Relaxed structures from a DFT study of N2H4 adsorbed on fluorinated rutile SnO2(110), with 4.7 terminal F and 4.7 bridging F per nm²

They can include metastable forms and reference structures, such as a clean host or a free molecule. Learned potentials proposed many of the starting structures, and made any amorphous part.

A slab (F24H4N2O84Sn48), relaxed in r2SCAN+rVV10 with the first 78 atoms held:
162
Lattice="11.7086 0 0 4.0184 10.9974 0 0 0 31" pbc="T T F"
F 2.622 1.834 5.001
F 5.241 3.667 5.001
F 7.865 5.499 5.001
F 10.487 7.33 5.001
F 13.108 9.16 5.001
F 4.019 10.996 5
F 7.162 0.92 5.77
F 9.783 2.751 5.77
F 12.404 4.586 5.769
F 3.317 6.419 5.77
F 5.939 8.251 5.77
F 8.559 10.085 5.769
Sn 11.705 0.003 6.897
Sn 2.618 1.837 6.897
Sn 5.239 3.67 6.898
Sn 7.86 5.502 6.898
Sn 10.481 7.336 6.897
Sn 13.102 9.168 6.897
O 9.626 0.186 7.003
O 4.697 1.655 7.011
O 12.247 2.019 7.004
O 7.318 3.487 7.01
O 3.159 3.853 7.006
O 9.939 5.321 7.011
O 5.781 5.686 7.006
O 12.559 7.154 7.012
O 8.402 7.519 7.005
O 3.473 8.987 7.01
O 11.023 9.352 7.005
O 6.094 10.82 7.011
Sn 5.851 0.004 7.1
Sn 8.472 1.837 7.101
Sn 11.093 3.67 7.098
Sn 13.714 5.503 7.1
Sn 4.627 7.336 7.1
Sn 7.248 9.169 7.099
O 7.161 0.921 8.353
O 9.782 2.755 8.352
O 12.402 4.587 8.352
O 3.316 6.42 8.352
O 5.937 8.254 8.352
O 8.558 10.087 8.352
O 11.704 0.006 8.982
O 2.617 1.838 8.983
O 5.239 3.671 8.984
O 7.86 5.503 8.984
O 10.481 7.336 8.983
O 13.102 9.17 8.983
Sn 1.308 0.92 10.277
Sn 3.929 2.753 10.277
Sn 6.55 4.586 10.278
Sn 9.171 6.419 10.278
Sn 11.792 8.252 10.277
Sn 14.413 10.085 10.277
O 9.217 0.771 10.363
Sn 7.162 0.921 10.416
O 5.106 1.071 10.364
O 11.839 2.604 10.364
Sn 9.783 2.753 10.415
O 7.727 2.903 10.363
O 2.751 4.437 10.364
Sn 12.404 4.586 10.414
O 10.348 4.736 10.364
O 5.373 6.27 10.362
Sn 3.317 6.42 10.415
O 12.969 6.569 10.362
O 7.994 8.103 10.363
Sn 5.938 8.252 10.415
O 3.882 8.402 10.363
O 10.614 9.936 10.362
Sn 8.559 10.085 10.415
O 6.503 10.235 10.362
O 11.706 0.004 11.594
O 2.618 1.837 11.595
O 5.239 3.671 11.595
O 7.86 5.504 11.595
O 10.482 7.336 11.595
O 13.102 9.169 11.594
O 12.406 4.581 12.445
O 3.322 6.416 12.446
O 7.164 0.924 12.455
O 9.777 2.749 12.451
O 5.944 8.256 12.451
O 8.555 10.084 12.454
Sn 11.699 0.003 13.613
Sn 7.864 5.508 13.614
Sn 10.484 7.335 13.631
Sn 13.103 9.166 13.63
O 9.642 0.151 13.678
O 4.678 1.682 13.668
Sn 2.632 1.845 13.67
O 12.281 1.983 13.713
O 7.289 3.523 13.724
Sn 5.227 3.66 13.67
O 3.179 3.826 13.672
O 9.919 5.354 13.666
O 5.804 5.642 13.714
O 12.537 7.187 13.674
O 8.431 7.492 13.678
O 3.449 9.017 13.666
O 11.049 9.315 13.687
O 6.071 10.859 13.724
Sn 5.853 0.002 13.762
Sn 8.468 1.836 13.78
Sn 11.094 3.668 13.754
Sn 13.714 5.504 13.756
Sn 4.63 7.335 13.754
Sn 7.251 9.173 13.78
O 9.803 2.744 15.05
O 12.38 4.618 15.042
O 3.295 6.453 15.042
O 5.941 8.231 15.05
O 7.156 0.902 15.069
O 8.578 10.084 15.069
O 7.918 5.533 15.663
O 10.499 7.334 15.703
O 13.099 9.152 15.703
O 15.676 10.958 15.663
O 2.679 1.869 15.762
O 5.188 3.625 15.762
Sn 1.294 0.873 16.834
Sn 6.6 4.583 16.834
O 7.771 2.923 16.939
O 2.749 4.441 16.939
O 6.47 10.2 16.939
O 11.865 2.559 16.98
O 5.406 6.23 16.98
Sn 9.197 6.424 16.964
Sn 11.785 8.263 16.962
Sn 14.4 10.063 16.963
O 9.231 0.714 17.068
O 5.074 1.116 17.122
Sn 9.809 2.728 17.134
Sn 12.406 4.579 17.112
O 10.35 4.77 17.085
Sn 3.323 6.415 17.112
O 12.942 6.608 17.119
O 8.043 8.071 17.069
Sn 5.952 8.219 17.135
O 3.85 8.411 17.085
O 10.628 9.917 17.102
Sn 7.155 0.946 17.152
Sn 3.909 2.782 17.224
Sn 8.538 10.101 17.153
F 7.883 5.499 18.237
F 4.012 10.979 18.236
F 2.425 1.459 18.338
F 5.661 3.72 18.337
F 10.493 7.342 18.307
F 13.093 9.161 18.307
F 9.811 2.742 19.038
F 12.583 4.383 19.021
F 3.446 6.181 19.021
F 5.939 8.223 19.038
F 7.12 1.045 19.063
F 8.457 10.167 19.063
N 3.574 3.261 19.423
H 2.566 3.283 19.587
H 3.897 4.216 19.588
H 3.841 1.451 20.213
H 5.182 2.389 20.212
N 4.18 2.395 20.379

A slab (F24H4N2O84Sn48), relaxed in r2SCAN+rVV10 with the first 78 atoms held:
162
Lattice="11.7086 0 0 4.0184 10.9974 0 0 0 31" pbc="T T F"
F 2.622 1.834 5.001
F 5.241 3.667 5.001
F 7.865 5.499 5.001
F 10.487 7.33 5.001
F 13.108 9.16 5.001
F 4.019 10.996 5
F 7.162 0.92 5.77
F 9.783 2.751 5.77
F 12.404 4.586 5.769
F 3.317 6.419 5.77
F 5.939 8.251 5.77
F 8.559 10.085 5.769
Sn 11.705 0.003 6.897
Sn 2.618 1.837 6.897
Sn 5.239 3.67 6.898
Sn 7.86 5.502 6.898
Sn 10.481 7.336 6.897
Sn 13.102 9.168 6.897
O 9.626 0.186 7.003
O 4.697 1.655 7.011
O 12.247 2.019 7.004
O 7.318 3.487 7.01
O 3.159 3.853 7.006
O 9.939 5.321 7.011
O 5.781 5.686 7.006
O 12.559 7.154 7.012
O 8.402 7.519 7.005
O 3.473 8.987 7.01
O 11.023 9.352 7.005
O 6.094 10.82 7.011
Sn 5.851 0.004 7.1
Sn 8.472 1.837 7.101
Sn 11.093 3.67 7.098
Sn 13.714 5.503 7.1
Sn 4.627 7.336 7.1
Sn 7.248 9.169 7.099
O 7.161 0.921 8.353
O 9.782 2.755 8.352
O 12.402 4.587 8.352
O 3.316 6.42 8.352
O 5.937 8.254 8.352
O 8.558 10.087 8.352
O 11.704 0.006 8.982
O 2.617 1.838 8.983
O 5.239 3.671 8.984
O 7.86 5.503 8.984
O 10.481 7.336 8.983
O 13.102 9.17 8.983
Sn 1.308 0.92 10.277
Sn 3.929 2.753 10.277
Sn 6.55 4.586 10.278
Sn 9.171 6.419 10.278
Sn 11.792 8.252 10.277
Sn 14.413 10.085 10.277
O 9.217 0.771 10.363
Sn 7.162 0.921 10.416
O 5.106 1.071 10.364
O 11.839 2.604 10.364
Sn 9.783 2.753 10.415
O 7.727 2.903 10.363
O 2.751 4.437 10.364
Sn 12.404 4.586 10.414
O 10.348 4.736 10.364
O 5.373 6.27 10.362
Sn 3.317 6.42 10.415
O 12.969 6.569 10.362
O 7.994 8.103 10.363
Sn 5.938 8.252 10.415
O 3.882 8.402 10.363
O 10.614 9.936 10.362
Sn 8.559 10.085 10.415
O 6.503 10.235 10.362
O 11.706 0.004 11.594
O 2.618 1.837 11.595
O 5.239 3.671 11.595
O 7.86 5.504 11.595
O 10.482 7.336 11.595
O 13.102 9.169 11.594
O 7.159 0.918 12.458
O 9.786 2.755 12.458
O 12.406 4.589 12.462
O 3.315 6.421 12.463
O 5.937 8.254 12.463
O 8.555 10.084 12.462
Sn 11.704 0.003 13.631
Sn 2.619 1.839 13.626
Sn 5.239 3.671 13.63
Sn 7.859 5.503 13.63
Sn 10.479 7.334 13.626
Sn 13.104 9.17 13.63
O 9.648 0.156 13.697
O 4.675 1.688 13.703
O 12.271 1.986 13.708
O 7.295 3.521 13.702
O 3.184 3.821 13.705
O 9.915 5.352 13.703
O 5.805 5.652 13.707
O 12.535 7.188 13.714
O 8.424 7.484 13.704
O 3.45 9.02 13.703
O 11.047 9.317 13.71
O 6.07 10.854 13.715
Sn 5.848 0.002 13.768
Sn 8.472 1.838 13.759
Sn 11.097 3.671 13.769
Sn 13.715 5.505 13.778
Sn 4.627 7.336 13.775
Sn 7.246 9.168 13.779
O 7.164 0.924 15.071
O 9.78 2.751 15.074
O 12.401 4.584 15.084
O 3.319 6.421 15.086
O 5.937 8.251 15.087
O 8.564 10.083 15.084
O 11.691 0.007 15.713
O 2.628 1.847 15.703
O 5.246 3.666 15.711
O 7.862 5.498 15.712
O 10.466 7.328 15.703
O 13.106 9.183 15.71
Sn 1.317 0.923 16.929
Sn 11.787 8.244 16.923
Sn 3.931 2.759 16.958
Sn 6.546 4.592 16.956
Sn 9.165 6.417 16.962
Sn 14.411 10.086 16.977
O 9.232 0.739 17.106
Sn 7.153 0.926 17.132
O 5.089 1.106 17.086
O 11.855 2.57 17.074
Sn 9.784 2.756 17.137
O 7.709 2.934 17.096
O 2.777 4.407 17.086
O 10.315 4.759 17.102
O 5.392 6.242 17.091
O 12.941 6.594 17.06
O 8.015 8.068 17.09
O 3.855 8.441 17.084
O 10.646 9.91 17.082
O 6.491 10.269 17.068
Sn 12.407 4.584 17.162
Sn 3.312 6.424 17.164
Sn 5.936 8.257 17.165
Sn 8.561 10.082 17.162
F 0.036 0.024 18.305
F 2.618 1.838 18.291
F 5.247 3.669 18.303
F 7.856 5.497 18.306
F 10.485 7.338 18.291
F 13.076 9.127 18.298
F 7.171 0.943 19.074
F 9.793 2.654 19.077
F 12.387 4.572 19.07
F 3.281 6.459 19.073
F 5.916 8.295 19.074
F 8.604 10.093 19.073
H 9.759 1.057 19.889
N 9.829 0.091 20.228
H 11.897 10.959 20.42
H 14.724 10.85 20.673
N 12.75 10.663 20.897
H 12.787 9.683 21.146

A slab (F24H4N2O84Sn48), relaxed in r2SCAN+rVV10 with the first 78 atoms held:
162
Lattice="11.7086 0 0 4.0184 10.9974 0 0 0 31" pbc="T T F"
F 2.622 1.834 5.001
F 5.241 3.667 5.001
F 7.865 5.499 5.001
F 10.487 7.33 5.001
F 13.108 9.16 5.001
F 4.019 10.996 5
F 7.162 0.92 5.77
F 9.783 2.751 5.77
F 12.404 4.586 5.769
F 3.317 6.419 5.77
F 5.939 8.251 5.77
F 8.559 10.085 5.769
Sn 11.705 0.003 6.897
Sn 2.618 1.837 6.897
Sn 5.239 3.67 6.898
Sn 7.86 5.502 6.898
Sn 10.481 7.336 6.897
Sn 13.102 9.168 6.897
O 9.626 0.186 7.003
O 4.697 1.655 7.011
O 12.247 2.019 7.004
O 7.318 3.487 7.01
O 3.159 3.853 7.006
O 9.939 5.321 7.011
O 5.781 5.686 7.006
O 12.559 7.154 7.012
O 8.402 7.519 7.005
O 3.473 8.987 7.01
O 11.023 9.352 7.005
O 6.094 10.82 7.011
Sn 5.851 0.004 7.1
Sn 8.472 1.837 7.101
Sn 11.093 3.67 7.098
Sn 13.714 5.503 7.1
Sn 4.627 7.336 7.1
Sn 7.248 9.169 7.099
O 7.161 0.921 8.353
O 9.782 2.755 8.352
O 12.402 4.587 8.352
O 3.316 6.42 8.352
O 5.937 8.254 8.352
O 8.558 10.087 8.352
O 11.704 0.006 8.982
O 2.617 1.838 8.983
O 5.239 3.671 8.984
O 7.86 5.503 8.984
O 10.481 7.336 8.983
O 13.102 9.17 8.983
Sn 1.308 0.92 10.277
Sn 3.929 2.753 10.277
Sn 6.55 4.586 10.278
Sn 9.171 6.419 10.278
Sn 11.792 8.252 10.277
Sn 14.413 10.085 10.277
O 9.217 0.771 10.363
Sn 7.162 0.921 10.416
O 5.106 1.071 10.364
O 11.839 2.604 10.364
Sn 9.783 2.753 10.415
O 7.727 2.903 10.363
O 2.751 4.437 10.364
Sn 12.404 4.586 10.414
O 10.348 4.736 10.364
O 5.373 6.27 10.362
Sn 3.317 6.42 10.415
O 12.969 6.569 10.362
O 7.994 8.103 10.363
Sn 5.938 8.252 10.415
O 3.882 8.402 10.363
O 10.614 9.936 10.362
Sn 8.559 10.085 10.415
O 6.503 10.235 10.362
O 11.706 0.004 11.594
O 2.618 1.837 11.595
O 5.239 3.671 11.595
O 7.86 5.504 11.595
O 10.482 7.336 11.595
O 13.102 9.169 11.594
O 7.159 0.917 12.461
O 9.787 2.755 12.461
O 12.406 4.59 12.466
O 3.314 6.424 12.467
O 5.935 8.256 12.467
O 8.554 10.084 12.466
Sn 11.707 0.006 13.623
Sn 2.62 1.84 13.628
Sn 5.239 3.672 13.63
Sn 7.859 5.503 13.63
Sn 10.478 7.334 13.628
Sn 13.1 9.168 13.623
O 9.649 0.154 13.712
O 4.676 1.688 13.713
O 12.272 1.988 13.711
O 7.296 3.52 13.71
O 3.184 3.821 13.714
O 9.915 5.352 13.714
O 5.804 5.652 13.716
O 12.534 7.187 13.72
O 8.424 7.484 13.714
O 3.447 9.023 13.723
O 11.044 9.317 13.712
O 6.071 10.855 13.72
Sn 5.846 0.001 13.769
Sn 8.472 1.838 13.755
Sn 11.098 3.673 13.77
Sn 13.715 5.505 13.781
Sn 4.626 7.337 13.779
Sn 7.246 9.168 13.781
O 7.167 0.922 15.077
O 9.78 2.747 15.08
O 12.4 4.583 15.097
O 3.317 6.419 15.094
O 5.938 8.252 15.094
O 8.564 10.085 15.096
O 11.699 0.025 15.71
O 2.622 1.849 15.714
O 5.248 3.665 15.718
O 7.863 5.494 15.719
O 10.469 7.333 15.715
O 13.086 9.18 15.708
Sn 1.315 0.926 16.945
Sn 11.785 8.248 16.943
Sn 14.415 10.082 16.924
Sn 3.929 2.762 16.962
Sn 6.545 4.593 16.962
Sn 9.163 6.42 16.966
O 9.235 0.737 17.139
Sn 7.152 0.926 17.129
O 5.091 1.108 17.105
O 11.851 2.567 17.108
Sn 9.783 2.757 17.135
O 7.71 2.931 17.123
O 2.774 4.41 17.105
O 10.314 4.758 17.119
O 5.391 6.243 17.106
O 12.939 6.603 17.087
O 8.012 8.072 17.107
O 3.854 8.442 17.074
O 10.648 9.914 17.112
O 6.482 10.274 17.089
Sn 12.405 4.589 17.172
Sn 3.313 6.425 17.17
Sn 5.934 8.257 17.17
Sn 8.556 10.085 17.171
F 11.699 0.006 18.312
F 2.615 1.838 18.307
F 5.245 3.669 18.314
F 7.857 5.497 18.316
F 10.483 7.341 18.309
F 13.105 9.175 18.313
F 7.167 0.933 19.093
F 9.789 2.676 19.099
F 12.381 4.569 19.084
F 3.278 6.481 19.082
F 5.895 8.307 19.082
F 8.597 10.099 19.085
H 9.91 1.37 20.017
H 8.034 0.142 20.189
N 9.958 0.478 20.551
N 12.868 10.797 20.731
H 10.835 0.053 20.813
H 12.953 9.828 21.001
